O at the asymmetric 52.2° grain boundary (3 -4 0)/(2 -11 10) (Σ75) in CsCl-type NiAl (lowest arrangement found, 1.63 solute atoms per nm²) was studied in RPBE (remark: not checked against measurements; the solute changed the boundary's structure; a lower structure may exist; may depend on the cell's size), where its mean segregation energy E_seg per solute atom referenced to the lowest-energy site in bulk NiAl (negative = favorable) equals -2.45 eV.